Within r²SCAN, cubic Zr₃CdH [Pm3̄m] is found to have a Zr 4d orbital occupancy per atom of 3.3, an occupied Zr 4d band center relative to the Fermi level of -1.38 eV, a Cd 4d orbital occupancy per atom of 9.9, an occupied Cd 4d band center relative to the Fermi level of -8.50 eV, a H 1s orbital occupancy per atom of 1.1 and an occupied H 1s band center relative to the Fermi level of -6.55 eV. Zr2Ni2Pd2InAl [P-4m2] was studied in r²SCAN, where its reflectivity at 450 nm equals 43 %, its reflectivity at 550 nm equals 45 %, its reflectivity at 633 nm equals 43 % and its reflectivity at 650 nm equals 42 %. Bi3In5S12 [C2/m] was studied in r²SCAN, where its volume equals 24 A^3/atom. Within r²SCAN, orthorhombic LaNiHf₂N₄ [Cmcm] is found to have a DOS(E_F) of 0.23 per eV per atom.